When fcc Ca in Fm-3m is calculated with r2SCAN meta-GGA, the near-Fermi-level density of states (DOS, window half-width ≈ 0.4 eV) is 1.029 states/eV per atom.